Within r2SCAN+rVV10, the reaction SiCl4(g) → SiCl3* + Cl* (dissociative adsorption; SiCl3 goes to the C atom and Cl to the Si atom) at two bonded surface atoms (bare Si and bare C) on otherwise H-covered 4H-SiC(11-20) (surface cell area 1.07 nm²) is found to have a R(Si-C) in the transition-state geometry, new bond of 3.08 Å, a R(Cl-Si) in the transition-state geometry, new bond of 2.32 Å, a R(Si-Cl) in the transition-state geometry, bond broken of 2.21 Å and a lower bound on ν_imag at the transition state of 108 cm⁻¹.